DFT results

Calculations on a Ga atom (neighbours O at 1.80, 1.82, 1.83 and 1.85 Å; nearest metal Ga at 3.01 Å; 4.52 Å from the defect) at interstitial H (charge 0; as unbonded H; nearest metals Ga at 2.4 Å, Ga at 2.7 Å, Ga at 2.8 Å, Ga at 2.9 Å and Ga at 3.0 Å) in amorphous Ga2O3 with HSE06 on r2SCAN geometries (remark: a learned potential made the glass; this method's Ga and In couplings were 30 to 70% too small in two measured radicals; the isotropic part lacks core polarization; this form is never the stable one in HSE06) yield an isotropic ⁶⁹Ga hyperfine coupling of 11.9 MHz, a principal ⁶⁹Ga hyperfine value (smallest in size) of 10.6 MHz, a principal ⁶⁹Ga hyperfine value (middle in size) of 10.7 MHz and a principal ⁶⁹Ga hyperfine value (largest in size) of 14.6 MHz.
With LAK + Landauer transport, we obtain for the Σ3 (11-1)/(-1-15)[1-10] asymmetric tilt grain boundary in CsCl-type NiAl (remark: the same calculation in r2SCAN missed its lab check on pure metals' clean boundaries) a specific resistance of 0.552 fΩ m², a mean electron reflection probability (incident from the (11-1) grain) of 39.0 %, a mean electron reflection probability (incident from the (-1-15) grain) of 33.6 % and a Landauer conductance per area of 0.6575 ×10¹⁵ S/m².
Calculations on one Kr atom in P-doped silica glass (PSG, atomic P/Si = 1/8, Si32P4O74 supercell) (most stable site in a single supercell, center 3.29 Å from the nearest unperturbed host atom, shortest guest–host distance d(Kr–O) = 3.32 Å) with r2SCAN on r2SCAN+rVV10 geometries (remark: not checked against measurements; the glass is a bond-switching model) yield a solution energy (from the free gas, negative if bound) of -0.08 eV.
With ωB97X-D3(BJ), we obtain for gaseous Hacnac⁺ (doublet, cation of: 4-methylamino-3-penten-2-one) a Hirshfeld charge on the O atom of -0.18 e, a lowest Hirshfeld spin population on one CH3 group of 0.00, a highest Hirshfeld spin population on one CH3 group of 0.04, a Hirshfeld spin population on each C atom that bears no H of 0.01, a Hirshfeld spin population on the NH group of 0.24 and a Hirshfeld spin population on the CH group of 0.56.
With r2SCAN with a full core hole, we obtain for an O atom (of a hydroxyl; neighbours Zn at 1.97 Å (which has 4 O), Zn at 2.07 Å (4 O), Zn at 2.15 Å (4 O); H at 1.006 Å; 1.01 Å from the defect) at interstitial H (charge +1; as a hydroxyl; nearest metals Zn at 2.4 Å, Zn at 2.5 Å, Zn at 2.6 Å, In at 2.7 Å and Zn at 2.8 Å) in a-In-Zn-O (cation ratio In:Zn = 1:3) (1 eV line broadening, absolute energy scale set by the measured peak of ZnO) (remark: such values missed their lab check; a learned potential made the glass; includes a lasting rearrangement of the glass) an onset of the O K-edge absorption (where the cross-section reaches 0.25 Mb) of 533.49 eV, a centroid of the O K-edge absorption (over 528 to 548 eV) of 539.38 eV and a peak energy of the O K-edge absorption (the only peak) of 539.4 eV.
Calculations on the reaction Ru(acac)2(CO)2 → Ru(acac)(CO)2* + acac* (Ru(acac)2(CO)2 = bis(acetylacetonato)dicarbonylruthenium) on bare W(110) (1.48 nm² cell, gas at 10 Pa) with transition-state theory on r2SCAN+rVV10 (remark: this method missed its lab check on sticking probabilities; crowded by its periodic images; the adsorbed molecule has a nearly broken bond; the saddle covers only part of the step) yield a log10 of the prefactor of the reaction from the adsorbed state in s⁻¹ (250 °C) of 12.4, a log10 of the rate constant of the reaction from the adsorbed state in s⁻¹ (250 °C) of 12.6 and a log10 of the forward rate per site in s⁻¹, ignoring the reverse reaction (250 °C) of 4.1.
Calculations on a B atom (in B2H5; bonded to 3 H and B, and to 2 Ru of the surface; one of 2 alike) of reacted B2H6 (split into B2H5 (on Ru) and H (on Ru)) on O-precovered Ru(0001) (0.25 ML, hcp sites, 2×2) (coverage 0.99 × 10¹⁴ cm⁻²) with PBEsol ΔSCF on r2SCAN+rVV10 geometries (remark: not checked against measurements; other products may be lower) yield a core-level B 1s binding-energy shift (relative to B bonded to 4 H and B in gaseous B2H6, after adding the adsorbate-free surface's work function) of -2.73 eV.
Calculations on the gas-phase dissociation GaCl(OMe) → GaCl + OCH3 with PBE0-D3(BJ)//ωB97X-D3(BJ) (remark: not checked against measurements) yield a bond dissociation energy at 0 K of 1.39 eV.
With rev-vdW-DF2, we obtain for the SiHN(CH3)2 adsorbate on the Ni/Si-terminated NiSi(111) facet a net Bader charge on the adsorbate of -0.27 e, a work function change on adsorption (one adsorbate per 1.16 nm²) of -0.87 eV and a highest harmonic wavenumber of the adsorbate of 3022 cm-1.
Calculations on a freestanding Hf0.5Zr0.5O2 membrane with (010) faces and 6 cation layers, derived from the monoclinic P21/c polymorph (layered Hf/Zr ordering, 2 adsorbed H2O per face, 27 Å² surface cell) with PBEsol on r2SCAN+rVV10 geometries (remark: the same calculation in r2SCAN+rVV10 missed its lab check) yield a surface energy (mean of both faces, relative to the crystal and free H2O at 0 K) of -0.23 J/m² and an energy change from the bare film (per H2O taken up, negative if favorable) of -1.349 eV.
With r2SCAN+rVV10, we obtain for interstitial Fe (Fe_i) in hexagonal cadmium sulphide (remark: a lower state may be missing) a unpaired electrons (charge +2) of 4, a unpaired electrons (charge +1) of 3, a local moment on the Fe atom (charge +2, in its PAW sphere) of 3.35 μB and a local moment on the Fe atom (charge +1, in its PAW sphere) of 2.86 μB.
With PBEsol, we obtain for 3-atom Ru cluster on the TiN(111) surface terminated with a monolayer of O substituting for the next N layer (lowest-energy structure found, unreacted with the surface) (remark: the same calculation in r2SCAN+rVV10 missed its lab check; rests on an intact structure that is metastable against reacting with the surface; its magnetic state differs between methods; an idealized termination) an energy to detach one atom as an isolated adatom of 0.79 eV.